| Compound | System | Method | Offset ΔQ of the potential energy curve minima for charge states -1 and -2 [amu^½ Å] | Maximum ionic displacement between the -1 and -2 charge states [Å] |
|---|---|---|---|---|
| α-gallium nitride | pair made of Ge at the Ga position and a Ga vacancy (Ge_{Ga}–V_{Ga}), net spin 1 μB at charge -1 and 0 μB at charge -2 | hybrid DFT (HSE06) | 1.62 | 0.09 |